First-principles data

We ran r2SCAN on LiSbTe2 (P-3m1, #164) (under uniaxial strain of -3% in the [0001] direction) and found that its E_strained − E_unstrained is 3.146 meV per atom and its uniaxial stress σ (positive in tension) is -1.280 GPa. When CsCu2Br3 (Cmcm, #63) is calculated with PBEsol, the CBM effective mass is 0.30 mₑ. When Ta5NbC6 (P-3m1, #164) is calculated with PET-MAD-S 1.6 (machine-learned potential), the bulk modulus B is 249 GPa. We ran PBEsol on SrAl2Te4 (I422) and found that its ρ is 4.853 g/cm^3, its nearest-neighbor distance averaged over all atoms is 2.752 Å, its unit-cell parameter a is 8.201 Å, its cell length c is 6.634 Å and its avg. NN distance at the Sr site (8 neighbors) is 3.447 Å. We ran PBE on Mn2Fe3Pt4Ni3 (Amm2, #38) (under uniaxial strain of +1.5% in the [001] direction) and found that its theoretical energy band gap is 0.0 eV. We ran LDA on Pd3Fe (Pm-3m, #221) (fixed Co3Fe cell) and found that its average DOS within approximately ±0.2 eV of the Fermi level is 1.080 states/eV per atom, its mean Fermi velocity ⟨v_F⟩ is 3.031 10⁵ m/s, its spin polarization near the Fermi level is -47.97 % and its maximum local spin moment is 2.764 Bohr magnetons. In the lab, unstrained Pd3Fe (Cu3Au type, Pm-3m) shows an ordered moment of 2.86 μB (for Fe). We ran PET-OMat-S (machine-learned potential) on RuCuAg (I4mm, #107) (+1% equibiaxial strain in (110)) and found that its E_strained − E_unstrained is 0.988 meV per atom and its average in-plane normal stress (+ tensile, − compressive) is 1.105 GPa. We ran HSE06@PBE on K5RbS6 (Amm2) (-4.5% biaxial strain in the (100) plane) and found that its theoretical energy band gap is 2.4 eV.